DFT results

Compound	Symmetry	Method	Colour CIELAB (L*)	Colour CIELAB (a*)	Colour CIELAB (b*)	Colour CIELAB (C*)
Sc3Ag2Al7	R-3m, #166	r²SCAN	81	0.00	1	1
Sc2CuGa3	Pmm2, #25	r²SCAN	76	1	6	6
SiBiP	Cc, #9	r2SCAN+rVV10	66	0.00	-8	8
Mg2Rh4Zn3	C2/m, #12	r²SCAN	81	2	8	8